{"formula": "YCu₂GeP", "sg": "I4mm", "case": "on the lattice of YRu2GeP", "xc": "r²SCAN", "calculated band gap [eV]": 0.00}
{"formula": "Cr2Ga2Se5", "sg": "P-3m1", "xc": "HSEsol", "calculated band gap [eV]": 0.00}